Computed values

| crystal | system | method | remark | result |
|---|---|---|---|---|
| bare (110)-oriented surface of rutile-structured TiO2 | N atom (in C6H18HfN3; bonded to 2 C and Hf, and to Ti of the surface) of the adsorbed product of the step Hf(NMe2)4 → Hf(NMe2)3* + NMe2*, coverage 0.87 × 10¹⁴ cm⁻² | HSE06 ΔSCF on r2SCAN+rVV10 geometries | its lab check passed, but had no case like this; the product may have lower forms | N 1s core ionization energy (relative to the vacuum level of the surface with no adsorbate, calibrated using one experimental peak) 404.04 eV |
| bare, unpassivated (0001) surface of the α polymorph of Al2O3 | N atom (bonded to H and 2 Si, and to Al of the surface) of intact adsorbed SiMe3(NHSiMe3), coverage 0.73 × 10¹⁴ cm⁻² | PBEsol ΔSCF on r2SCAN+rVV10 geometries | its lab check passed, but had no case like this | N 1s core ionization energy (relative to the vacuum level of the surface with no adsorbate, calibrated using one experimental peak) 404.41 eV |
| adsorbate-free cubic-phase TaN(100) with structural distortion | surface N atom (bonded to 5 Ta, and to Hf of the adsorbate; 0.5 Å below the adsorbate-free surface's top heavy atom) beside intact adsorbed HfCl4, coverage 0.65 × 10¹⁴ cm⁻² | PBEsol ΔSCF on r2SCAN+rVV10 geometries | its lab check passed, but had no case like this; the thin slab distorts; the surface is metastable, as it has a lower form; the slab is probably too thin, so it may be 0.4 eV off | Fermi-referenced N 1s XPS binding energy calibrated to a single measured peak 398.55 eV; binding energy offset of the nitrogen 1s photoemission peak from the substrate's own peak -0.09 eV |
| adsorbate-free Ge(100) with buckled Ge-Ge dimers in a p(2×2) arrangement | N atom (in C6H18HfN3; bonded to 2 C and Hf; one of 2 alike) of the adsorbed product of the step Hf(NMe2)4 → Hf(NMe2)3* + NMe2*, coverage 0.78 × 10¹⁴ cm⁻² | r2SCAN ΔSCF on r2SCAN+rVV10 geometries | its lab check passed, but had no case like this; the product may have lower forms | N 1s core ionization energy (relative to the vacuum level of the surface with no adsorbate, calibrated using one experimental peak) 403.25 eV |